crystal & symmetry & method & mean atomic volume [A^3/atom] \\
\hline
PaCo$_{2}$Ni & P4/mmm, tetragonal & r2SCAN & 13.6 \\